compound & symmetry & case & theory & remark & result \\
\hline
cubic indium monophosphide & F4̄3m & diffusion of the Sn_{In}-Vac_{In} complex, path: the lowest for long-range travel, charge -2 & HSE06 & the same calculation in r2SCAN missed its lab check & migration volume ΔV_m = ∂E_m/∂P 0.7 Å^3; biaxial strain sensitivity of the activation energy for migration, (001) plane, tension positive, signed minimum over orientations -54 meV/%; strain derivative of the migration barrier for biaxial strain in the (001) plane (tensile positive), maximum over orientations 100 meV/%; min. dE_m/dε over orientations (uniaxial stress ∥ [110], tensile ε > 0) -31 meV/%; (∂E_m/∂ε)_max over orientations, uniaxial stress along [110], tension positive 60 meV/% \\
initially bare a-HfO₂ with 7.5 HBr adsorbed per nm² & - & removal of one surface atom as H2O(g), 1.20 nm² cell & r2SCAN+rVV10 & not checked against measurements; a rebuilt layer, which a real surface needn't reach; an upper bound; one patch of a glass that a learned potential made & energy cost of removal at the easiest site found, with any ligands abstracted from the surface 1.46 eV \\
W(110), with half a layer of O in threefold hollows (2×1) & - & (cyclopentadienyl)tris(dimethylamido)hafnium adsorbed, 1.13 nm² cell, gas at 10 Pa & transition-state theory on rev-vdW-DF2//r2SCAN+rVV10 & not checked against measurements; crowded by its periodic images & log10 θ_eq of the intact molecule at 250 °C, neglecting reactions -7.3 \\
orthorhombic ScRhSi & Pnma & r2SCAN structure, axes b < a < c & LAK & - & (ρ₀λ)_a, constant mean free path 36.0 ×10⁻¹⁶ Ω m²; b-axis ρ₀λ figure of merit in the constant-mean-free-path approximation 19.1 ×10⁻¹⁶ Ω m²; ρλ along the c axis at constant λ 27.4 ×10⁻¹⁶ Ω m²; ρλ product (constant mean free path, from the direction-averaged conductivity) 25.7 ×10⁻¹⁶ Ω m² \\
ZnO & P63mc & wurtzite structure, in shear on (11-20) along [0001], other stresses relaxed & PBEsol & past the first instability in r2SCAN & shear stress (true) at 28% applied shear strain 9.48 GPa; shear stress (true) at 30.3% applied shear strain 9.83 GPa; shear stress (true) at 31.5% applied shear strain 9.73 GPa; shear stress (true) at 32.4% applied shear strain 9.54 GPa; shear stress (true) at 33.2% applied shear strain 8.96 GPa; shear stress (true) at 35% applied shear strain 2.57 GPa \\
clean Si(100)-p(2×2) buckled-dimer surface after addition of 3.4 F atoms per nm² & - & recoil ejection of SiF from the surface, kick along the outward normal to the group SiF as a whole, which has 3 Si-Si bonds to the surface and whose Si lies 1.52 Å below the highest atom, 1.18 nm² cell at 0 K & r2SCAN+rVV10 on r2SCAN geometries & the same calculation in r2SCAN missed its lab check on differences between elements' cohesive energies & energy required to fully detach neutral SiF without re-optimisation of either fragment 6.40 eV \\
hydroxylated monoclinic ZrO2(-111), with 4.5 bridging OH per nm² & - & tricarbonyl(trimethylenemethane)ruthenium adsorbed on a full inhibitor layer of bis(dimethylamino)dimethylsilane (bound by SiMe2(NMe2)2 + H* → SiC4H12N* + C2H7N; 2.3 per nm²), less one molecule per cell,, 1.33 nm² cell & transition-state theory on ωB97M-V//r2SCAN+rVV10 & not checked against measurements; with estimated vibrations & Arrhenius activation energy of molecular desorption at 250 °C 1.05 eV; log10 of the first-order rate constant for molecular desorption in s⁻¹ at 150 °C 4.7; log10 of the first-order rate constant for molecular desorption in s⁻¹ at 250 °C 7.1; log10 of the first-order rate constant for molecular desorption in s⁻¹ at 350 °C 8.8 \\
water-solvated [InCl₂(OH)(H₂O)₃] complex & - & octahedral, singlet & ωB97M-V/SMD//B3LYP-D4 with no outer waters & - & IAO-derived charge on the indium atom 1.35 e; average net charge per Cl ligand from IAO population analysis -0.57 e; OH ligand charge (IAO) -0.64 e; mean IAO partial charge on the H₂O ligands 0.14 e; charge of the most positive hydrogen atom in the intrinsic atomic orbital basis 0.434 e \\
a-AlF₃ & - & reaction Al* + 3 F* + HCOOH(g) → Al vacancy + AlF2(HCOO)(g) + HF(g) at a top Al atom (originally bonded to 5 F), 1.39 nm² cell & ωB97M-V//r2SCAN+rVV10 & r2SCAN+rVV10 missed its lab check on which materials etch; one site of one small amorphous model & overall energy of reaction per atom etched 3.86 eV \\
SiO₂ (amorphous, dried, strained exposed Si, 1.4 free OH/nm²) & - & reaction O-H* + Ru(tmm)(CO)3 → O-Ru(CO)3(tmm·H)* (Ru(tmm)(CO)3 = tricarbonyl(trimethylenemethane)ruthenium) at a full inhibitor layer of aniline (bound by aniline → C6H6N* + H*; 1.4 per nm²), 1.45 nm² cell, gas at 10 Pa & transition-state theory on rev-vdW-DF2//r2SCAN+rVV10 & not checked against measurements; a higher saddle may lie on the way; an unconfirmed saddle; one patch of a glass that a learned potential made; the product can fall back, so it assumes a further step that takes 1 s; the slab has a lower form; with estimated vibrations & log10 of the site-normalised net rate (s⁻¹) at 150 °C, parallel reactions not considered -9.7; log10 of the site-normalised net rate (s⁻¹) at 250 °C, parallel reactions not considered -10.4; log10 of the site-normalised net rate (s⁻¹) at 350 °C, parallel reactions not considered -11.0 \\
a-InGaZnO₄ (cooling rate 270 K/ps) & - & O atom (neighbours Ga at 1.85 Å (which has 4 O), In at 2.11 Å (5 O), In at 2.13 Å (5 O); 2.42 Å from the defect) at an O vacancy (charge +2; the missing O was bonded to 1 In, 1 Ga and 2 Zn; nearest metals Ga at 2.2 Å, In at 2.4 Å, Zn at 2.7 Å, Zn at 2.9 Å and Ga at 3.3 Å) & r2SCAN & such values missed their lab check; a learned potential made the glass & ¹⁷O quadrupolar coupling constant C_Q 6.55 MHz; electric field gradient asymmetry parameter 0.37 \\
Σ57 (227)[1-10] symmetric tilt grain boundary in CsCl-type RuAl & - & - & r2SCAN + Landauer transport & this method missed its lab check on pure metals' clean boundaries & Sharvin-corrected specific resistance 0.908 fΩ m²; mean electron reflectivity 54.6 %; Landauer conductance per unit area 0.6013 ×10¹⁵ S/m² \\
Pb2ZrTiO6 & R3m & C on Pb's site, on the 3a site with 9 O neighbours at a mean 2.77 Å & r2SCAN & - & number of singly occupied orbitals in the +2 charge state 0.0; number of singly occupied orbitals in the 0 charge state 0.0; number of singly occupied orbitals in the -2 charge state 0.0; number of singly occupied orbitals in the -3 charge state 1; number of singly occupied orbitals in the -4 charge state 0.0 \\
monoclinic P21/c ZrO₂ co-doped with Sc (12.5%) and Nb (12.5%) on the cation sublattice & - & stress-free, one quasi-random Zr24Sc4Nb4O64 cell & r2SCAN+rVV10 & not checked against measurements & ⟨ε_∞⟩ 5.05 \\
adsorbate-free Ru(0001) & - & O atom (bonded to H and C) of intact adsorbed HCOOH, coverage 0.99 per nm² & r2SCAN+rVV10 & at best metastable, as a reacted form is lower & length of the O–H bond 1.01 Å; length of the O–C bond 1.30 Å; height above the topmost non-hydrogen atom of the adsorbate-free surface 3.0 Å \\
monoclinic P21/c Hf₀.₅Zr₀.₅O₂ co-doped with Mg (3.12%) and W (3.12%) on the cation sublattice & - & stress-free, one quasi-random Hf15Zr15MgWO64 cell & r2SCAN & not checked against measurements & pseudocubic short-axis length 5.126 Å; intermediate pseudo-cubic cell parameter 5.190 Å; largest pseudocubic lattice parameter 5.306 Å \\
Br in place of one Ni atom 4.2 Å below the Al/Ni-terminated NiAl(110) surface & - & - & RPBE on rescaled rev-vdW-DF2 geometries & the same calculation in rev-vdW-DF2 missed its lab check on pure metals & energy to replace nickel with bromine, using ferromagnetic solid nickel and gas-phase HBr minus ½ H₂ as reservoirs 5.27 eV \\
polar orthorhombic (Pca21) HfO2 with La on 3.12% of the cation sites and F on 1.56% of the anion sites & - & stress-free, one quasi-random Hf31LaO63F cell, uniform polarization reversal with oxygen crossing the cation planes, through Pbcm & LDA & the same calculation in r2SCAN+rVV10 missed its lab check; real films switch at far lower fields & intrinsic coercive field from the maximum slope of the switching path, forward 17.7 MV/cm; intrinsic coercive field for backward switching, from the steepest slope of the energy path 17.7 MV/cm \\
one Ag atom on free-standing graphene with a four-atom hole (one C and its three neighbours) whose 6 rim atoms each carry one H & - & where it lands & r2SCAN+rVV10 & - & Bader charge on the Ag atom 0.42 e; Hirshfeld spin moment of Ag 0.03 μ_B; net spin magnetization 1 μ_B; nearest-neighbor Ag–C distance 2.30 Å \\
O atom loss from gaseous TaO(NH₂)₃ to form Ta(NH₂)₃ & - & - & PBE0-D3(BJ)//ωB97X-D3(BJ) & not checked against measurements & BDE at 0 K 8.34 eV \\
bare TiN(100) & - & (dimethylamino)trimethylsilane adsorbed, 1.16 nm² cell, gas at 10 Pa & transition-state theory on optB88-vdW//r2SCAN+rVV10 & not checked against measurements & log10 θ_eq of the intact molecule at 250 °C, neglecting reactions -4.9 \\
gaseous GeCp2 & - & name: bis(cyclopentadienyl)germanium & ωB97M-V//ωB97X-D3(BJ) & - & negative of the cation's reorganisation energy from the neutral geometry (cation fragments into a loose complex) -0.75 eV \\
amorphous oxide of In and Zn in the atomic ratio 1:5 & - & Zn atom (bonded to 5 O; to 4 O without the defect; 3.55 Å from the defect) at an O vacancy (charge 0; the missing O was bonded to 4 Zn; nearest metals Zn at 1.7 Å, Zn at 1.9 Å, Zn at 2.1 Å, Zn at 2.8 Å and Zn at 2.9 Å) & HSE06 on r2SCAN geometries & such values missed their lab check; a learned potential made the glass; it may ionize in a larger cell & QCC C_Q for Zn-67 17.5 MHz \\
reaction PtCl2(CO)2(g) + 2 SiH3N(CH3)2(g) → PtSi(s) + 2 CH3NCH2(g) + SiCl2(g) + 2 CO(g) + 4 H2(g) & - & - & RPBE//rev-vdW-DF2 & this method missed its lab check, putting depositions too far uphill & reaction energy (electronic) 2.24 eV; reaction free energy ΔG(T = 200 °C, p_i = 1 bar for each gas) -2.10 eV; reaction free energy ΔG(T = 300 °C, p_i = 1 bar for each gas) -2.88 eV; reaction free energy ΔG(T = 400 °C, p_i = 1 bar for each gas) -3.66 eV \\
sinoite (disilicon dinitride oxide) & - & vacancy-aluminum pair (Vac_{N}–Al_{Si}), charge +1, spin 1/2, about C1 symmetry, nucleus: Si with 1 O at 1.59 Å and 2 N at 1.69 Å, 3.12 Å from the atom with the most spin & PBEsol on HSE06 geometries & this charge is never the stable one; not fully relaxed; the isotropic part lacks core polarization & isotropic hyperfine constant a(²⁹Si) -151 MHz; ²⁹Si anisotropic HFCC A_aniso (A∥ = A_iso + 2A_aniso) -18.3 MHz \\
amorphous 2:1:1 indium-gallium-zinc oxide & - & Zn atom (neighbours O at 1.96, 1.97, 2.00 and 2.04 Å; nearest metal Zn at 2.71 Å; 4.6 Å from the defect) at an O vacancy (charge +1; the missing O was bonded to 2 In and 1 Ga; nearest metals In at 1.9 Å, Ga at 2.2 Å, In at 2.2 Å, Zn at 3.8 Å and In at 3.9 Å) & HSE06 on r2SCAN geometries & not checked against measurements; a learned potential made the glass; the isotropic part lacks core polarization; this form is never the stable one in HSE06 & zinc-67 isotropic hyperfine constant 5.1 MHz; principal ⁶⁷Zn hyperfine coupling constant of smallest magnitude 4.6 MHz; ⁶⁷Zn HFC tensor principal value of intermediate magnitude 4.7 MHz; largest-magnitude principal value of the ⁶⁷Zn hyperfine tensor 6.0 MHz \\
interstitial H in non-crystalline Ga-Zn oxide of metal ratio Ga:Zn = 2:1 & - & charge +1, as a hydroxyl whose O is bonded to Zn at 1.91 Å, Zn at 1.95 Å, Zn at 2.08 Å, with the next O 1.6 Å from H & r2SCAN & a learned potential made the glass; this method's wavenumbers just missed their lab check & harmonic ν(O-H) 2768 cm-1; interatomic distance of the O–H bond 1.016 Å; Bader charge on H 0.63 e \\
amorphous In-Ga-Zn oxide (In:Ga:Zn = 3:1:2) & - & O atom (neighbours Zn at 1.95 Å (which has 4 O), Zn at 2.00 Å (5 O), In at 2.08 Å (5 O), Zn at 2.39 Å (5 O)), defect-free, quenched sample 1, 1 eV broadening, energy scale calibrated to ZnO's measured peak & r2SCAN with half a core hole & not checked against measurements; a learned potential made the glass & O K-edge absorption cross section at the 1st of 3 peaks 0.96 Mb; X-ray absorption cross-section σ at the 2nd of 3 O K-edge peaks 0.94 Mb; O K-edge XANES intensity at the top of peak 3 of 3 (as a cross section) 0.76 Mb \\
reaction Ir(MeCp)(chd)* → Ir(cyclo[CH2CHCHCHCHCH])(MeCp)* + H* on Ir(111) precovered with 1.2 (MeCp) per nm² & - & 1.61 nm² cell, chd: 1,3-cyclohexadiene & r2SCAN+rVV10//rev-vdW-DF2 & the same calculation in rev-vdW-DF2 missed its lab check on clean surfaces' barriers; it binds differently on the clean surface & coverage-induced shift of the transition-state energy from its clean-surface value, both relative to the gas phase 0.25 eV \\
monoclinic hafnium zirconate & Pc & vacancy-aluminum pair (Vac_{O}–Al_{Hf}), polar orthorhombic phase, Hf and Zr in alternate (001) planes, charge +2, spin 1/2, on the O site with 2 Hf and 2 Zr at a mean 2.19 Å, about C1 symmetry, nucleus: Zr with 7 O at 2.01 to 2.36 Å, 2.36 Å from the atom with the most spin & DD-PBE0 on HSE06 geometries & the isotropic part lacks core polarization & ⁹¹Zr dipolar hyperfine term T (A∥ = a_iso + 2T) -0.69 MHz \\
gas-phase reaction Al(Me-amd)Cl2 → Al(Me-amd)Cl + Cl & - & Me-amd: N,N'-dimethylacetamidinate & a collision-limit estimate on PBE0-D3(BJ) with Lindemann falloff & not checked against measurements & upper bound on the rate constant as log10(k/s⁻¹), 300 °C, 100 Pa N₂ -28.9 \\
gaseous AlMe(iBu) & - & name: isobutyl(methyl)aluminium & r2SCAN-D4//ωB97X-D3(BJ) & - & adiabatic IP 5.86 eV \\